DFT results

rVV10 predicts that trigonal Sn4ZrS4Se6 (P3m1, #156) has a harmonic average of the effective mass of holes over crystal directions of 0.646 m_e, a shear modulus (VRH average) of 18.67 GPa, an aggregate Young's modulus Y (VRH) of 47.62 GPa, a c11 of 103.5 GPa and a c12 of 29.18 GPa.
DFT (PBEsol) gives orthorhombic ordered Ga0.75Al0.25P0.5Sb0.5 (Pmm2, #25) (remark: doubtful: the gap is so narrow that the bands may be inverted) a harmonic average of the effective mass of holes over crystal directions of 0.105 m_e.
PBEsol+D3(BJ) gives hexagonal RbAgS (P63/mmc, #194) a harmonic average of the effective mass of holes over crystal directions of 0.199 m_e.
TASK predicts that orthorhombic Rb2LiBi (Cmcm, #63) (remark: doubtful) has a harmonic average of the effective mass of holes over crystal directions of 3.621 m_e.
DFT (r2SCAN) gives monoclinic La2Pb2SO3Cl2 (Pm, #6) (remark: doubtful) a harmonic average of the effective mass of holes over crystal directions of 4.567 m_e.
DFT (PBEsol) gives LaAlTa2O8 (Cmmm) a harmonic average of the effective mass of holes over crystal directions of 2.796 m_e.
DFT (PBEsol) predicts that rhombohedral Au3NbSeTe3 (R3m, #160) has a harmonic average of the effective mass of holes over crystal directions of 0.268 m_e, a shear modulus (VRH average) of 18.47 GPa, an aggregate Young's modulus Y (VRH) of 46.77 GPa, a c11 of 56.35 GPa and a c12 of 20.95 GPa.
DFT (PBEsol) gives trigonal Cs2KCl3 (P-3m1, #164) (remark: doubtful) a harmonic average of the effective mass of holes over crystal directions of 1.727 m_e.
DFT (PBEsol) predicts that tetragonal CaNbNO2 (P4mm, #99) has a harmonic average of the effective mass of holes over crystal directions of 0.616 m_e, a shear modulus (VRH average) of 45.72 GPa, an aggregate Young's modulus Y (VRH) of 119.2 GPa, a c11 of 251.2 GPa and a c12 of 62.55 GPa.
TASK predicts that KAuS2 (P4/mbm) has a harmonic average of the effective mass of holes over crystal directions of 2.121 m_e.
DFT (PBEsol) predicts that Ga5PAs4 (R3m) has a harmonic average of the effective mass of holes over crystal directions of 0.098 m_e, a shear modulus (VRH average) of 45.04 GPa, an aggregate Young's modulus Y (VRH) of 111.8 GPa, a c11 of 139.8 GPa and a c12 of 42.37 GPa.
hybrid DFT (HSE06) predicts that monoclinic In3Ga3P5Bi (Cm, #8) has a harmonic average of the effective mass of holes over crystal directions of 0.135 m_e.
DFT (PBEsol) predicts that monoclinic K2YBiSeS3 (Pm, #6) (remark: doubtful) has a harmonic average of the effective mass of holes over crystal directions of 0.600 m_e.
DFT (r2SCAN) gives monoclinic Sr2SeS2 (C2/m, #12) a harmonic average of the effective mass of holes over crystal directions of 0.726 m_e.
r²SCAN+rVV10 predicts that monoclinic ordered In0.5Ga0.5S (Cm, #8) has a harmonic average of the effective mass of holes over crystal directions of 0.445 m_e.
DFT (PBEsol) predicts that rhombohedral RbAsTe2 (R3m, #160) has a harmonic average of the effective mass of holes over crystal directions of 0.781 m_e, a shear modulus (VRH average) of 17.63 GPa, an aggregate Young's modulus Y (VRH) of 44.69 GPa, a c11 of 53.94 GPa and a c12 of 19.72 GPa.
DFT (PBEsol) predicts that orthorhombic Ga2AlP2As (Imm2, #44) has a harmonic average of the effective mass of holes over crystal directions of 0.242 m_e, a shear modulus (VRH average) of 47.46 GPa, an aggregate Young's modulus Y (VRH) of 118.9 GPa, a Poisson's ratio (Hill) of 0.252 and an empirically predicted hardness H_V of 7.167 GPa.
optPBE-vdW predicts that rhombohedral ordered Mg0.2Cd0.4Zn0.4O (R3m, #160) has a harmonic average of the effective mass of holes over crystal directions of 0.374 m_e.
DFT (r2SCAN) gives trigonal Ba3CaFe2O9 (P-3m1, #164) (remark: not the ground state; doubtful) a harmonic average of the effective mass of holes over crystal directions of 1.430 m_e.
DFT (r2SCAN) predicts that Ba2TlO3Br (P4/nmm) has a harmonic average of the effective mass of holes over crystal directions of 0.763 m_e.
DFT (PBEsol) gives In2Al5Sb7 (R3m) a harmonic average of the effective mass of holes over crystal directions of 0.145 m_e.
DFT (PBEsol) predicts that monoclinic Cu2ZnSiS3Se (Cm, #8) has a harmonic average of the effective mass of holes over crystal directions of 0.450 m_e, a shear modulus (VRH average) of 35.38 GPa, an aggregate Young's modulus Y (VRH) of 93.45 GPa, a Poisson's ratio (Hill) of 0.321 and a longitudinal sound velocity v_l (polycrystalline) of 5.462 km s⁻¹.
DFT (PBEsol) gives tetragonal AgAlGeO4 (I-4, #82) (remark: doubtful) a harmonic average of the effective mass of holes over crystal directions of 3.361 m_e.
DFT (r2SCAN) gives orthorhombic BaCaZnAs2 (Cmc21, #36) a harmonic average of the effective mass of holes over crystal directions of 0.363 m_e.